{"formula": "Al₃CoO₆(10-11)", "sg": "R-3", "case": "spin polarisation off", "xc": "r²SCAN", "γ_surf [J/m²]": 2.5}
{"formula": "Hf8P9Se7", "sg": "P4mm", "xc": "r²SCAN+rVV10", "mean atomic volume [A^3/atom]": 18}